DFT results

RuSi in Pm-3m (in biaxial tension in (110), equal strains in the plane, free along its normal) was studied in r²SCAN (remark: run without spin, though a magnetic state lies lower at the highest stress; past the first instability in r2SCAN), where its Ru–Ru distance for the most elongated neighbor pair under 6% biaxial strain equals 3.088 angstrom, its Ru–Ru distance for the most elongated neighbor pair under 8% biaxial strain equals 3.146 angstrom, its Ru–Ru distance for the most elongated neighbor pair under 10% biaxial strain equals 3.204 angstrom, its Ru–Ru distance for the most elongated neighbor pair under 12% biaxial strain equals 3.263 angstrom and its Ru–Ru distance for the most elongated neighbor pair under 14% biaxial strain equals 3.321 angstrom. Within r²SCAN, an ordered substitutional alloy with Pt occupying 1/16 of the Ru sites in ruthenium metal in P6₃/mmc (Ru₁₅Pt (P6̄m2), uncharged cell, stretched in the [0001] direction with all other strains free to relax) is found to have a d(Ru–Ru) (most elongated Ru–Ru bond, tensile strain ε = 10%) of 2.890 angstrom, a d(Ru–Ru) (most elongated Ru–Ru bond, tensile strain ε = 12.5%) of 3.032 angstrom and a d(Ru–Ru) (most elongated Ru–Ru bond, tensile strain ε = 15%) of 3.114 angstrom.